First-principles data

Calculations on Ni10Au2In3Co (space group Pmmm) with PBEsol yield a mean atomic volume of 12.9 A^3/atom.
Calculations on a substitutional Cd impurity at the Mn site (Cd(Mn)) in SrMnF5 (space group C2/c) (1/4 substitution) with r2SCAN (remark: not the ground state) yield an average distance from the impurity site to the 6 nearest atoms of 2.226 angstrom and an atomic volume change ΔΩ/Ω0 of -7.665 %.
With PBEsol, we obtain for the (11-20) surface of Zn5S2SeTe2 (space group R3m) (8.1 Å film) an E_vac − E_VBM of 5.51 eV.
Calculations on V2In (space group I4/mmm) with AM05 yield a density of states within about 0.4 eV of the Fermi energy of 0.906 states/eV per atom.